Computed values

Compound  Symmetry  System  Functional  Remark  Substitution energy E_sub [eV]
Ge2Si  P3m1  Ga substituting for Si (site 1 of 2), under +4.5% of biaxial strain in the (0001) plane ({111} on the underlying cubic axes), 1 in 8  SevenNet-l3i5 (machine-learned potential)  -  -0.06
ScInAlN3  P3m1, No. 156  C atom occupying a N lattice site (next to 3 Al and 3 Sc), 1 in 12  RPBE  doubtful: it includes the strain energy of another functional's geometry  3.23
Al5BN6  R3  Ge substituting for B, 1 in 4  DFT-PBEsol  -  3.15
InAlPAs  Pm, No. 6  Pb atom occupying an In lattice site (site 2 of 3), 1 in 6  DFT (LDA)  doubtful: it includes the strain energy of another functional's geometry  1.54
AlIn3N4  P-43m, No. 215  Ge atom occupying an Al lattice site, 1 in 4  DFT (LDA)  doubtful: it includes the strain energy of another functional's geometry  2.49
NaLiFe2As2  P4mm, No. 99  P atom occupying an As lattice site (site 2 of 2), 1 in 8  revTPSS  doubtful: it includes the strain energy of another functional's geometry  -0.63
MgRuSn4  I4/mcm, No. 140  Ag atom occupying a Mg lattice site, 1 in 4  DFT-r2SCAN  doubtful: it includes the strain energy of another functional's geometry  0.66
AlB2-type yttrium disilicide  -  Hf atom occupying an Y lattice site, 1 in 12  PET-OMAD-S (machine-learned potential)  -  1.31
TiMo3N4  P-6m2, No. 187  Bi atom occupying a Mo lattice site (site 2 of 2), 1 in 12  DFT-PBE  doubtful: it includes the strain energy of another functional's geometry  5.65
Hf3ZrS5Se3  Pm, No. 6  Cl atom occupying a S lattice site (site 3 of 5), 1 in 10  PBE+D3(BJ)  -  -0.13
W (wolfram)  Im-3m, No. 229  Ni substitutional, 1 in 32  RPBE  doubtful: it includes the strain energy of another functional's geometry  1.10
Ga4TeSSe2  P3m1, No. 156  I atom occupying a S lattice site, 1 in 4  DFT (LDA)  doubtful: it includes the strain energy of another functional's geometry  1.08